[DFT-PBEsol] H12CrN4Cl2I in C2/m, Se substituting for Cl, 1 in 4: cell parameter a = 8.819 Å, unit-cell parameter b = 8.000 Å, unit cell dimension c = 8.027 Å, average distance from the dopant site to its 3 nearest neighbors = 2.321 Å, lattice volume change on a per-atom basis = -0.025 %
[PBEsol+D3(BJ)] Bi₃SSb₃Se₈, 2D sheet: ionization potential = 5.67 eV
[DFT-PBEsol] AgAu in P4/mmm, (1 0 1) surface plane, 7.0 Å film: near-Fermi-level density of states (DOS, window half-width ≈ 0.2 eV) = 0.271 states/eV per atom
[DFT-r2SCAN] ordered Ta₀.₂₅Nb₀.₇₅Sb in Pmm2, neutral Sb on the Ta site, 32-atom cell, from the pure elements: defect formation enthalpy ΔHf = 2.72 eV
[r2SCAN+D4] ordered Cd₀.₆Hg₀.₄S in R3m, neutral vacancy on the Cd sublattice (site 3 of 3), 30-atom cell, from the pure elements (remark: doubtful: it includes the strain energy of another functional's geometry): defect formation enthalpy ΔHf = 4.31 eV
[optB88-vdW] AuTh in Cmcm, under +1.5% of biaxial strain in the (001) plane: near-Fermi-level density of states (DOS, window half-width ≈ 0.4 eV) = 1.006 states/eV per atom
[r2SCAN+rVV10] Te₂VZr₆ in P6̄2m: near-Fermi-level density of states (DOS, window half-width ≈ 0.4 eV) = 0.815 states/eV per atom
[DFT-PBE] LaSi₄Zr₃ in Pm, Nb atom occupying a Zr lattice site (site 2 of 3), under -0.75% of biaxial strain in the (001) plane (on the ordered crystal's own axes), 16.7% Nb: near-Fermi-level density of states (DOS, window half-width ≈ 0.4 eV) = 0.438 states/eV per atom
[DFT-PBE] MoSe₄Ta in P6̄m2, Bi atom occupying a Se lattice site (next to 3 Mo), 1 in 16 (remark: doubtful): near-Fermi-level density of states (DOS, window half-width ≈ 0.4 eV) = 0.507 states/eV per atom
[DFT-HSE06] wurtzite zinc selenide in P6₃mc, (112̄0) surface plane, 10.1 Å film: calculated E_gap = 2.97 eV [measured: bulk ZnSe (wurtzite, P63mc): band gap 2.8 eV]
[PET-OMAD-S (machine-learned potential)] N₄Si₂Sn in P2₁/m: volume per atom = 12.4 Å³ per atom
[MACE-MPA-0 (machine-learned potential)] CdZnO2 in P3m1, (11-20) surface, 3.4 Å film: specific surface energy = 0.54 J/m^2
[WC] CeP₂Rh₂ in P4/nmm, (1 0 0) surface plane, 6.2 Å film: calculated E_gap = 0.00 eV
[DFT (LDA)] titanium monoselenide (TiSe) in Pnma, (1 0 0) surface plane, 12.8 Å film: calculated E_gap = 0.00 eV
[SevenNet-l3i5 (machine-learned potential)] gallium arsenide (GaAs), (1 1 0) surface plane, 16.3 Å film: specific surface energy = 0.54 J/m^2 [measured: surface energy 0.76 J/m² ((110) face, fracture surface energy)]
[DFT-r2SCAN] 1H-AlCaSi in P6̄m2, (112̄0) surface plane, 6.3 Å film (remark: doubtful: it includes the strain energy of another functional's geometry): specific surface energy = 1.11 J/m^2
[DFT-PBE] N₂ScTi in R3̄m, neutral vacancy on the Sc sublattice, 28-atom cell, from the pure elements (remark: doubtful: it includes the strain energy of another functional's geometry): defect formation enthalpy ΔHf = 3.94 eV
[PW91] CuAl2 in P-3m1: near-Fermi-level density of states (DOS, window half-width ≈ 0.4 eV) = 0.250 states/eV per atom
[DFT-r2SCAN] BiSbSeTe₂, 2D sheet: electron effective mass = 0.11 m_e
[DFT-PBEsol] antimony (Sb), thin film exposing the (112̄0) face, about 11 Å thick, with Sn for the outermost Sb: near-Fermi-level density of states (DOS, window half-width ≈ 0.2 eV) = 0.579 states/eV per atom
[PBE+D3(BJ)] CdI2-type magnesium iodide in P3̄m1, neutral vacancy on the Mg sublattice, 27-atom cell: average outward movement of the atoms coordinating the defect site = 0.040 Å, maximum atomic displacement in the host lattice = 0.042 Å
[DFT-PBEsol] tetragonal gadolinium dicarbide (remark: not the ground state): net magnetic moment μ = 2.30 μ_B/atom
[DFT-PBEsol] sellaite (magnesium fluoride), Ag atom occupying a Mg lattice site, under -2.4% of biaxial strain in the (001) plane, 1 in 8: total magnetization of the cell = 1 Bohr magnetons, maximum atom-resolved spin moment = 0.598 Bohr magnetons
[DFT-PBEsol] SbTeTh in P4/nmm, La atom occupying a Th lattice site, 1 in 8: near-Fermi-level density of states (DOS, window half-width ≈ 0.4 eV) = 0.480 states/eV per atom